We ran r2SCAN-D4//ωB97X-D3(BJ) on the gas-phase abstraction Ru(cymene)(chd) + H → Ru(cyclo[CH2CHCHCHCHCH])(cymene) + H2 (chd: 1,3-cyclohexadiene, cymene: p-cymene) (remark: the same calculation in ωB97M-V missed its lab check on transition metals' reaction enthalpies) and found that its enthalpy change from reactants to products at 298 K is -84.9 kJ/mol.

When t-phase (P42/nmc) ZrO₂ with Sc dopants on 6.25% of cation sites and both compensating (1.56%) and uncompensated (1.56%) vacancies on the O sublattice (unstressed, disorder represented by a single Zr₃₀Sc₂O₆₂ quasirandom cell) is calculated with DFT (LDA) (remark: not checked against measurements), the minimum pseudocubic lattice parameter is 5.025 Å, the intermediate axis length of the pseudocubic unit cell is 5.025 Å and the largest of the three pseudocubic cell lengths is 5.091 Å.